Calculated properties

compound & space group & system & lab value & functional & remark & magnetization M [μB per atom] \\
\hline
monoclinic FeSi & P21/c, monoclinic & - & FeSi (phase not stated): saturation moment per atom = 0.1 μB (5 K, disordered alloy, per Fe atom, magnetisation measurements) & DFT (PBEsol) & - & 0.37 \\
cubic Fe3Cu & Pm-3m, cubic & - & - & DFT (r2SCAN) & - & 2.10 \\
CoNiCu3 & Cm & +3.6% shear strain between [001] and [010] & - & DFT (PBEsol) & - & 0.42 \\
trigonal Mo2MnS2Se4 & P3m1, trigonal & - & - & r2SCAN+rVV10 & not the ground state & 0.33 \\